DFT results

## ordered Cd<sub>0.25</sub>Mg<sub>0.75</sub>Te<sub>0.25</sub>S<sub>0.25</sub>Se<sub>0.5</sub> in Amm2, orthorhombic
DFT (LDA) results
remark: doubtful: it includes the strain energy of another functional's geometry
energy of formation: -1.02 eV per atom

## LiRhTe<sub>2</sub> in P-3m1, trigonal
PET-OMat-S (machine-learned potential) results
energy of formation: -0.62 eV per atom

## Cu<sub>2</sub>SiSe<sub>3</sub> in Imm2, orthorhombic
DFT (LDA) results
energy of formation: -0.28 eV per atom

## Pb<sub>2</sub>SnF<sub>8</sub> in C2/m, monoclinic
DFT-r2SCAN results
energy of formation: -2.67 eV per atom